First-principles data

crystal & case & theory & remark & result \\
\hline
Mo(acac)3 adsorbed on Mo(110) precovered with 6.8 NH per nm² & 1.75 nm² cell, acac: acetylacetonate & r2SCAN+rVV10//rev-vdW-DF2 & the same calculation in rev-vdW-DF2 missed its lab check on clean surfaces & E$_{ads}$ (negative if bound) -4.27 eV; change in adsorption energy relative to the clean surface (positive = weaker binding) 3.02 eV \\
MoO$_2$Cl$_2$ adsorbate on the silicon-terminated (110) face of Mo$_3$Si already covered by 17.7 additional silicon atoms per square nanometer & surface cell area 1.35 nm² & RPBE//rev-vdW-DF2 & the same calculation in rev-vdW-DF2 missed its lab check on clean surfaces; the surface itself rearranges; the layer rearranges into a higher form than its reference, and a lower one may exist; an adsorbed state may be short-lived; the search may have missed a lower arrangement of the layer & E$_{ads}$ (negative if bound) -1.04 eV \\
hexafluorobutadiene adsorbed on bare MgO(100) & coverage 0.71 per nm², intact & rev-vdW-DF2//r2SCAN+rVV10 & not checked against measurements; at best metastable, as a reacted form is lower in r2SCAN+rVV10 & adsorption energy E$_{ads}$ (negative = exothermic) -0.77 eV \\
(CH3)3CNH2 adsorbed on Ru(0001) precovered with 1.3 PhEt per nm² & 1.59 nm² cell, PhEt: ethylbenzene & rev-vdW-DF2 & this method missed its lab check on clean surfaces & E$_{ads}$ (negative if bound) -1.19 eV \\